DFT results

At the ωB97M(2)//PBE0-D3(BJ) level, the gas-phase reaction SnCl3(NEt2) → SnHCl3 + EtN=CHMe (remark: not checked against measurements) shows an enthalpy of activation at 298 K (one step) of 226.1 kJ mol⁻¹.
According to transition-state theory on r2SCAN+rVV10, the reaction O-H* + MoOF4 → O-MoOF3* + HF on amorphous WO₃ with 4.1 × 10¹⁴ OH/cm² (model of W native oxide) (supercell area 1.46 nm², p_gas = 10 Pa) (remark: this method missed its lab check on sticking probabilities; an unconfirmed saddle; one patch of a glass that a learned potential made; with estimated vibrations) has an Arrhenius activation energy for reaction from the adsorbed state (250 °C) of 0.38 eV, a log10 of the prefactor of the reaction from the adsorbed state in s⁻¹ at 250 °C of 13.1, a log10 k_fwd (k_fwd in s⁻¹, adsorbed reactant) at 250 °C of 9.5 and a log10 of the reaction probability per surface collision at 250 °C of -0.3.
According to transition-state theory on HSE06-D3(BJ)//r2SCAN+rVV10, the reaction [C4H9O3P]H* + Ru(EtCp)(dmpd) → [C4H9O3P]Ru(EtCp)* + Hdmpd (Ru(EtCp)(dmpd) = (2,4-dimethylpentadienyl)(ethylcyclopentadienyl)ruthenium) at a full inhibitor layer of butylphosphonic acid (bound by BuPO3H2 + OH* → PC4H10O3* + H2O; 0.7 per nm²) on amorphous SiO₂ with a methylated surface, used as a model of SiOCH, having 2.8 Si-CH₃ and 1.4 OH per square nanometer (supercell area 1.45 nm², p_gas = 10 Pa) (remark: not checked against measurements; from a constrained structure, not a true saddle; one patch of a glass that a learned potential made; the slab may have a lower form; the top may be a constrained point on the way into the layer; with estimated vibrations) has an Arrhenius activation energy for reaction from the adsorbed state (250 °C) of 1.77 eV, a log10 k_fwd (k_fwd in s⁻¹, adsorbed reactant) at 250 °C of -3.4, a base-10 logarithm of the reverse rate coefficient in s⁻¹ at 250 °C of 3.9 and a log10 of the reaction probability per surface collision at 250 °C of -14.0.
At the ωB97M-V/SMD//B3LYP-D4 level, the In–As bond-breaking reaction of the InAs model cluster In(OH)₂(H₂O)-AsH₂ with AcOH in water (pathway other than the lowest located, new ligand first coordinates at the metal center, 3 additional waters treated explicitly, 1 molar etchant) (remark: this method missed its lab check; the vibrations don't confirm a saddle; the metal has fewer neighbors than in many solids, so may react far more easily than its film; the metal may hold too few waters; ωB97M-V's barriers on metals are below measured ones) shows an activation free energy at 25 °C (largest rise from the reactants or any earlier minimum) of 105.9 kJ mol⁻¹.